A surface Ru atom (bonded to O and 9 Ru, and to Mo of the adsorbate; 1.3 Å below the adsorbate-free surface's top heavy atom) beside intact adsorbed Mo(NtBu)2(NMe2)2 on (0001) face of ruthenium with 25% of its hcp hollows filled by oxygen in a 2×2 superstructure (coverage 0.57 per nm²) was studied in RPBE ΔSCF on r2SCAN+rVV10 geometries (remark: its lab check passed, but had no case like this), where its Ru 3d5/2 binding energy (referenced to the Fermi level, calibrated to one measured line) equals 279.79 eV and its E_B(Ru 3d5/2) − E_B(substrate Ru 3d5/2) equals -0.21 eV.
Within r2SCAN-D4//ωB97X-D3(BJ), the gas-phase reaction Co(acac)2 + SiHCl3 → Co(SiCl3)(acac) + Hacac (Hacac: acetylacetone (enol), acac: acetylacetonate) (remark: not checked against measurements) is found to have a 298 K reaction enthalpy of 144.1 kJ mol⁻¹.
Within rev-vdW-DF2, the band of the O-H stretch of hydrogen-bonded OH bonded to Si (one mode per cell) at the reacting site before the step Y-O-H* + HfCl4 → Y-O-HfCl3* + HCl (earlier: YCp3 binds at O-H and loses Cp as CpH, then H2O replaces the grafted group's Cp with OH, releasing CpH (twice)) on α-cristobalite SiO2(101) with 4.9 single silanols per nm² (1.6 nm² cell) (remark: not checked against measurements; one OH had gained or lost an atom beforehand, which the equation doesn't show) is found to have an I_IR per cell (E ⊥ surface) of 160 km/mol.
a wurtzite-phase Al0.75Y0.25N (0001) layer between two grounded C-terminated TaC (111) contacts (8 cation planes thick, ordered alloy with zigzag chains of the rarer cation, rock-salt TaC strained to fit the film, abrupt single-domain model, planes counted from the interface that the polarization points away from) was studied in r2SCAN+rVV10 (remark: not checked against measurements; the electrode is strained by up to 6.2%), where its cation ⟨q_Bader⟩ in cation layer 7 equals 2.28 e and its cation ⟨q_Bader⟩ in cation layer 8 equals 2.26 e.
Within r2SCAN+rVV10, cation-anion co-doped m-Hf0.5Zr0.5O2 (P21/c), Y on 6.25% of cation sites, H on 3.12% of anion sites (stress-free, one quasi-random Hf15Zr15Y2O62H2 cell) (remark: not checked against measurements) is found to have a computed band-gap energy (counting any defect levels) of 4.38 eV.
Within r2SCAN+rVV10, Mn_{i} in alpha-dibismuth triselenide is found to have a net atomic charge of Mn from Bader analysis, defect charge state +2 of 1.18 e.
Within r²SCAN, Sn migration by the vacancy mechanism in cubic Sc2O3 (Ia-3) (path: the lowest for long-range travel, on Sc's site, paired with a vacancy of Sc, charge -2) (remark: a rival form or path lies close; not checked against measurements) is found to have an activation energy for migration under hydrostatic strain, volume change -1.5% of 2.872 eV, an activation energy for migration under hydrostatic strain, volume change +1.5% of 2.797 eV, a migration energy at -2% biaxial strain in the (001) plane for the most favorable orientation of 2.631 eV, a migration energy at +2% biaxial strain in the (001) plane for the most favorable orientation of 2.404 eV, an E_m under [110] uniaxial stress at -1% strain (most favourable orientation) of 2.809 eV and an E_m under [110] uniaxial stress at +1% strain (most favourable orientation) of 2.723 eV.
Within DLPNO-CCSD(T)/CBS//B3LYP-D4 plus ωB97M-V/SMD solvation, the reaction of GeH3-OH with OH⁻ in water that cleaves its Ge-O bond (3 further explicit waters, etchant at 1 mol/L, associative path) (remark: this method missed its lab check; the change with temperature is unreliable) is found to have a log10 k (Eyring, per bond, k in s⁻¹, 80 °C, 1 M etchant) of 4.5.
O vacancy with added S near the amorphous SiO2/amorphous InGaZnO4 interface (3.3 Å into the amorphous InGaZnO4 from interface 1) was studied in HISS (remark: one site in one model; includes a wider rearrangement of the stack; a lower structure may be missing; the passivant doesn't stay bonded at the defect; an unsure charge correction; not checked against measurements), where its S binding energy with E_F at the valence band edge of a-InGaZnO4 (free-atom reference, positive = bound) equals 14.90 eV and its dissociation energy for release of a free S atom, E_F at midgap of a-InGaZnO4 equals 7.79 eV.
Within HSE06, Co_{Al} in AlN (aluminium nitride) (charge 0, spin 2, about Cs symmetry, nucleus: N with 3 Al at 1.88 to 1.91 Å and 1 Co at 1.93 Å, 1.93 Å from the atom with the most spin, mean of 3 alike) is found to have a smallest-magnitude principal value of the ¹⁴N hyperfine tensor of 3.58 MHz, a nitrogen-14 hyperfine interaction tensor eigenvalue with the middle absolute value of 4.50 MHz, an A(¹⁴N) principal value (largest in magnitude) of 8.41 MHz and a core-polarization contribution to the ¹⁴N isotropic hyperfine coupling constant of -2.39 MHz.
Within r²SCAN, Mg on Si's site next to S on C's site in 4H-SiC (P63mc) (4H polytype, charge 0, C3v symmetry, atom: the defect's Mg, with 4 C and 1 S as neighbours) is found to have a maximum eigenvalue of the atom's 3×3 on-site Hessian block (all other atoms frozen) of 18.5 eV/Å², an intermediate principal value of the onsite force-constant tensor Φ_ii (all other atoms clamped) of 18.5 eV/Å² and a lowest eigenvalue of the single-atom Hessian (all other atoms frozen) of 11.2 eV/Å².
Within r2SCAN+rVV10 + transition-state theory with a kT/h prefactor, an O vacancy near the interface of SiO2 on Si0.5Ge0.5(001) strained to Si (5.7 Å into the amorphous SiO2 from interface 1, total charge 0, reaction: Si-Si + a free H atom → Si• + H-Si, or a bridge of H) (remark: one path at one site in one model; not checked against measurements) is found to have a zero-point-corrected log10 of the reverse reaction rate in s⁻¹ at 125 °C of -5.5 and a zero-point-corrected log10 of the reverse reaction rate in s⁻¹ at 400 °C of 2.2.